Computed values

According to PBEsol, ordered Nb0.25Ta0.75O2 (Cm, monoclinic) has a mean distance from the Ta site to its first shell of neighbours of 2.030 Å.